PET-OMAD-S (machine-learned potential) run on Lu2Tl2SSe3 (P3m1) finished: elastic constant C44 = 21.88 GPa, Poisson's ratio ν_H in the Hill approximation = 0.304, polycrystalline P-wave velocity = 2.920 km/s, transverse sound velocity v_t of the polycrystalline aggregate = 1.549 km/s, Debye temperature derived from elastic moduli = 174.1 K
GGA-PBEsol run on Ba3Sr3O2S4 (Cm, monoclinic) finished: polycrystalline P-wave velocity = 4.211 km/s, transverse sound velocity v_t of the polycrystalline aggregate = 2.193 km/s, Debye temperature derived from elastic moduli = 248.2 K